Simulation summary

When GaRu3Y2 (space group No. 166) is calculated with r²SCAN, the mean Bader charge on yttrium atoms is 1.57 e, the mean Bader charge on ruthenium atoms is -0.96 e and the mean Bader charge on gallium atoms is -0.24 e. We ran r²SCAN on BiS2Se3Y6 (space group No. 12) and found that its mean Bader charge on yttrium atoms is 1.69 e, its mean Bader charge on bismuth atoms is -1.74 e, its mean Bader charge on selenium atoms is -1.59 e and its mean Bader charge on sulfur atoms is -1.83 e. When pyrochlore lanthanum hafnate is calculated with r²SCAN, the mean Bader charge on lanthanum atoms is 2.17 e, the mean Bader charge on hafnium atoms is 2.72 e and the mean Bader charge on oxygen atoms is -1.40 e. When I3Lu3Na2O12Te4 (space group No. 13) is calculated with r²SCAN, the mean Bader charge on sodium atoms is 0.88 e, the mean Bader charge on lutetium atoms is 2.30 e, the mean Bader charge on tellurium atoms is 2.25 e, the mean Bader charge on iodine atoms is -0.65 e and the mean Bader charge on oxygen atoms is -1.31 e. When AsAu2Ba2Sn (space group No. 187) is calculated with r²SCAN, the mean Bader charge on barium atoms is 1.36 e, the mean Bader charge on gold atoms is -0.85 e, the mean Bader charge on tin atoms is -0.25 e and the mean Bader charge on arsenic atoms is -0.78 e. When SrAl2Si2 (space group P63/mmc) is calculated with r²SCAN, the mean Bader charge on strontium atoms is 1.38 e, the mean Bader charge on aluminum atoms is 1.82 e and the mean Bader charge on silicon atoms is -2.51 e. We ran r²SCAN on Ca6Co2Sn7 (space group C2/m) and found that its mean Bader charge on calcium atoms is 1.37 e, its mean Bader charge on cobalt atoms is -0.38 e and its mean Bader charge on tin atoms is -1.06 e. We ran r²SCAN on Y2ZrAu6 (space group C2/m) and found that its mean Bader charge on yttrium atoms is 1.80 e, its mean Bader charge on zirconium atoms is 1.80 e and its mean Bader charge on gold atoms is -0.90 e. We ran r²SCAN on Bi2TeZr3 (space group No. 63) and found that its mean Bader charge on zirconium atoms is 1.14 e, its mean Bader charge on bismuth atoms is -1.03 e and its mean Bader charge on tellurium atoms is -1.37 e. When C14H18Fe (space group No. 2) is calculated with r²SCAN+rVV10, the mean Bader charge on iron atoms is 0.77 e, the mean Bader charge on carbon atoms is -0.07 e and the mean Bader charge on hydrogen atoms is 0.01 e. When AgCsS4Sm2 (space group No. 63) is calculated with r²SCAN+rVV10, the mean Bader charge on cesium atoms is 0.79 e, the mean Bader charge on silver atoms is 0.28 e, the mean Bader charge on samarium atoms is 1.95 e and the mean Bader charge on sulfur atoms is -1.24 e. We ran r²SCAN on Ti2PdPtZn4 (space group P-4m2) and found that its mean Bader charge on titanium atoms is 1.41 e, its mean Bader charge on palladium atoms is -1.22 e, its mean Bader charge on platinum atoms is -1.65 e and its mean Bader charge on zinc atoms is 0.01 e. We ran r²SCAN on Mg2Rh4Si3 (space group No. 64) and found that its mean Bader charge on magnesium atoms is 1.63 e, its mean Bader charge on rhodium atoms is -1.33 e and its mean Bader charge on silicon atoms is 0.69 e. When In4Ni2Tm5 (space group No. 55) is calculated with r²SCAN, the mean Bader charge on thulium atoms is 1.38 e, the mean Bader charge on nickel atoms is -1.37 e and the mean Bader charge on indium atoms is -1.04 e. We ran r²SCAN on La7Pd17P12 (space group C2/m) and found that its mean Bader charge on lanthanum atoms is 1.64 e, its mean Bader charge on palladium atoms is -0.27 e and its mean Bader charge on phosphorus atoms is -0.58 e. When BO8P2RbZn (space group No. 2) is calculated with r²SCAN, the mean Bader charge on rubidium atoms is 0.92 e, the mean Bader charge on zinc atoms is 1.40 e, the mean Bader charge on boron atoms is 2.46 e, the mean Bader charge on phosphorus atoms is 3.89 e and the mean Bader charge on oxygen atoms is -1.57 e. When C9H13AgBr2N4S (space group No. 2) is calculated with r²SCAN+rVV10, the mean Bader charge on silver atoms is 0.44 e, the mean Bader charge on carbon atoms is 0.52 e, the mean Bader charge on nitrogen atoms is -1.33 e, the mean Bader charge on hydrogen atoms is 0.12 e, the mean Bader charge on sulfur atoms is -0.06 e and the mean Bader charge on bromine atoms is -0.65 e. We ran r²SCAN on Au5Cs6I (space group No. 12) and found that its mean Bader charge on cesium atoms is 0.80 e, its mean Bader charge on gold atoms is -0.79 e and its mean Bader charge on iodine atoms is -0.80 e. When F4MgMn (space group No. 65) is calculated with r²SCAN+U, the mean Bader charge on magnesium atoms is 1.80 e, the mean Bader charge on manganese atoms is 1.66 e and the mean Bader charge on fluorine atoms is -0.86 e. We ran r²SCAN on Au2Pd (space group No. 139) and found that its mean Bader charge on palladium atoms is 0.07 e and its mean Bader charge on gold atoms is -0.04 e. We ran r²SCAN on FO8PaS2 (space group No. 164) and found that its mean Bader charge on protactinium atoms is 3.28 e, its mean Bader charge on sulfur atoms is 4.14 e, its mean Bader charge on oxygen atoms is -1.36 e and its mean Bader charge on fluorine atoms is -0.71 e. We ran r²SCAN+U+rVV10 on Br3FeRb (space group No. 15) and found that its mean Bader charge on rubidium atoms is 0.87 e, its mean Bader charge on iron atoms is 1.23 e and its mean Bader charge on bromine atoms is -0.70 e. We ran r²SCAN on Au2Zn3 (space group No. 43) and found that its mean Bader charge on gold atoms is -0.66 e and its mean Bader charge on zinc atoms is 0.44 e. When LaUO2(CN2) (space group Cm) is calculated with r²SCAN, the mean Bader charge on lanthanum atoms is 2.11 e, the mean Bader charge on uranium atoms is 2.20 e, the mean Bader charge on carbon atoms is 1.70 e, the mean Bader charge on oxygen atoms is -1.37 e and the mean Bader charge on nitrogen atoms is -1.63 e. We ran r²SCAN on FeNbSn2 (space group No. 107) and found that its mean Bader charge on niobium atoms is 0.67 e, its mean Bader charge on iron atoms is -0.34 e and its mean Bader charge on tin atoms is -0.17 e. We ran r²SCAN+rVV10 on C8H7IO (space group Cc) and found that its mean Bader charge on carbon atoms is 0.07 e, its mean Bader charge on hydrogen atoms is 0.07 e, its mean Bader charge on oxygen atoms is -1.20 e and its mean Bader charge on iodine atoms is 0.16 e. When In2PtRh (space group No. 123) is calculated with r²SCAN, the mean Bader charge on rhodium atoms is -0.64 e, the mean Bader charge on platinum atoms is -0.96 e and the mean Bader charge on indium atoms is 0.80 e. We ran r²SCAN+rVV10 on AuK2S4V (space group No. 70) and found that its mean Bader charge on potassium atoms is 0.85 e, its mean Bader charge on gold atoms is 0.02 e, its mean Bader charge on vanadium atoms is 1.56 e and its mean Bader charge on sulfur atoms is -0.82 e. When BaCaK2Sb2 (space group No. 26) is calculated with r²SCAN+rVV10, the mean Bader charge on potassium atoms is 0.73 e, the mean Bader charge on barium atoms is 1.26 e, the mean Bader charge on calcium atoms is 1.36 e and the mean Bader charge on antimony atoms is -2.04 e. We ran r²SCAN+rVV10 on C13H4F5N (space group No. 2) and found that its mean Bader charge on carbon atoms is 0.32 e, its mean Bader charge on hydrogen atoms is 0.11 e, its mean Bader charge on nitrogen atoms is -1.26 e and its mean Bader charge on fluorine atoms is -0.67 e. We ran r²SCAN on B5H2InO10 (space group No. 5) and found that its mean Bader charge on indium atoms is 2.09 e, its mean Bader charge on hydrogen atoms is 0.67 e, its mean Bader charge on boron atoms is 2.44 e and its mean Bader charge on oxygen atoms is -1.57 e. We ran r²SCAN on F6NaTl3 (space group No. 225) and found that its mean Bader charge on sodium atoms is 0.90 e, its mean Bader charge on thallium atoms is 1.23 e and its mean Bader charge on fluorine atoms is -0.76 e.